Calculated properties

Rb2NbO3F (100) (space group I4mm), thickness t = 10.0 Å by hybrid DFT (HSE06) -> theoretical minimum direct energy gap 2.691 eV